Within DFT-r2SCAN, interstitial Cl in PdGe₆₄ [#166] is found to have a volume that one added Cl atom takes up of 28.2 Å³ and a change of the cell's net moment with one Cl atom added of 0.00 μB. Within DFT-r2SCAN, interstitial Cl in Y₄HfN₅ [#87] is found to have a volume that one added Cl atom takes up of 34.1 Å³ and a change of the cell's net moment with one Cl atom added of 0.00 μB. Interstitial Cl in dicobalt silicide [#62] was studied in DFT-r2SCAN, where its volume that one added Cl atom takes up equals 24.5 Å³ and its change of the cell's net moment with one Cl atom added equals 2.2 μB. Within DFT-r2SCAN, interstitial Cl in La₂Ga₆Al [#164] is found to have a volume that one added Cl atom takes up of 38.7 Å³ and a change of the cell's net moment with one Cl atom added of 0.00 μB.